Simulation summary

| Compound | System | Method | Remark | Result |
|---|---|---|---|---|
| amorphous In-Ga-Zn-O (In:Ga:Zn = 3:1:1) | Zn atom (bonded to 4 O; 1.96 Å from the defect) at an O vacancy holding one H (charge +1; as H on metal; the missing O was bonded to 1 In and 3 Zn; nearest metals Zn at 2.0 Å, Zn at 2.1 Å, Zn at 2.4 Å, In at 2.5 Å and In at 3.0 Å) | r²SCAN | not checked against measurements; a learned potential made the glass; without the cell's charged background, about 0.2 eV higher per unit of positive charge; with the core hole its sign may differ | initial-state Zn 1s core-level binding energy shift relative to the Zn average in the defect-free film 0.23 eV; initial-state ΔBE(Zn 1s) vs. the same atom without the defect 0.41 eV |
| SiCO glass without hydrogen (carbon content 9 at.%, represented by Si42C10O64) | reaction Si-O + HF → Si-F + H-O of one molecule with one Si-O bond, for one reaction site picked to give a low-energy product, where O joining 2 Si at 125° is displaced from Si bonded to 3 O and 1 C, breaking a 1.68 Å bond | r2SCAN+rVV10 | the glass is a bond-switching model | ΔZPE of the pre-reaction complex (vs. free molecule + bare glass) 0.06 eV; transition-state ΔZPE with respect to the free molecule and the bare glass 0.01 eV; zero-point energy correction to the reaction energy (relative to the free gas and the empty glass) 0.12 eV |
| SiH2 adsorbed on Ni(111) | - | r2SCAN+rVV10//rev-vdW-DF2 | the same calculation in rev-vdW-DF2 missed its lab check | ΔE_form (ref. SiH4(g) and H2(g)) -1.48 eV |
| Si0.5Ge0.5(100)-(2×1), with one H on each dimer atom | reaction Ge-H* + SiMe3(NMe2) → Ge-SiMe3* + HNMe2 (SiMe3(NMe2) = (dimethylamino)trimethylsilane), 1.22 nm² cell, gas at 10 Pa | transition-state theory on rev-vdW-DF2//r2SCAN+rVV10 | this method missed its lab check on sticking probabilities; one random arrangement of the alloy | Arrhenius activation energy of the reaction from the adsorbed state at 250 °C 0.96 eV; decadic logarithm of the rate coefficient in s⁻¹ for reaction out of the adsorbed state at 250 °C 1.7; log10 of the back-reaction rate constant in s⁻¹ at 250 °C 2.3; base-10 logarithm of the reactive sticking coefficient, 250 °C -11.8 |